DD-PBE0 on HSE06 geometries gives Sc at the Hf position in o-hafnium(IV) oxide (#29) (defect charge 0, electron spin 1/2, point symmetry ~C1) (remark: a lower, rearranged state exists; the electron may be partly the host's own) a combined contribution of all hafnium atoms to the net spin magnetisation of -0.03 electrons, a combined contribution of all oxygen atoms to the net spin magnetisation of 1.04 electrons and a combined contribution of all scandium atoms to the net spin magnetisation of -0.01 electrons.
DD-PBE0 on HSE06 geometries predicts that Ti on Hf's site next to Y on Hf's site in HfSiO4 (I41/amd) (charge 0, spin 1/2, about C1 symmetry) has a combined contribution of all hafnium atoms to the net spin magnetisation of 0.00 electrons, a combined contribution of all oxygen atoms to the net spin magnetisation of 1.03 electrons, a combined contribution of all silicon atoms to the net spin magnetisation of -0.01 electrons, a combined contribution of all titanium atoms to the net spin magnetisation of -0.02 electrons and a combined contribution of all yttrium atoms to the net spin magnetisation of 0.00 electrons.
r²SCAN on HSE06 geometries predicts that an O interstitial paired with W at the Hf position in HfZrO4 (hafnium zirconate) (#7) (spin-1/2 center of approximate C1 symmetry in the -1 charge state, polar o-phase, Hf and Zr ordered on alternate (001) planes) has a combined contribution of all hafnium atoms to the net spin magnetisation of 0.02 electrons, a combined contribution of all oxygen atoms to the net spin magnetisation of 0.20 electrons, a combined contribution of all tungsten atoms to the net spin magnetisation of 0.74 electrons and a combined contribution of all zirconium atoms to the net spin magnetisation of 0.04 electrons.